{"compound": "NbAl", "space_group": "P63/mmc", "method": "MACE-MPA-0 (machine-learned potential)", "atomic volume [A^3/atom]": 17.3}
{"compound": "C1 Mg1 N2", "space_group": "R3̄m", "system": "at 8 GPa", "method": "MACE-MPA-0 (machine-learned potential)", "atomic volume [A^3/atom]": 10.8}
{"compound": "As1 N2 P1 V4", "space_group": "P6̄m2", "method": "TM", "atomic volume [A^3/atom]": 11.2}
{"compound": "Al1 Ni1 O3", "space_group": "R3̄", "method": "DFT (PBEsol)", "atomic volume [A^3/atom]": 8.8}
{"compound": "ordered ZnGeP₀.₅As₁.₅", "space_group": "C2", "method": "r2SCAN+D3(BJ)", "atomic volume [A^3/atom]": 21.5}
{"compound": "BeZnS2", "space_group": "R3m", "system": "+0.8% biaxial strain in the (0001) plane", "method": "MS2", "atomic volume [A^3/atom]": 17.0}
{"compound": "BeGeP2", "space_group": "I-42d", "method": "DFT (PBEsol)", "atomic volume [A^3/atom]": 17.3}
{"compound": "Ru1 Si2", "space_group": "Fm3̄m", "method": "AM05", "atomic volume [A^3/atom]": 14.8}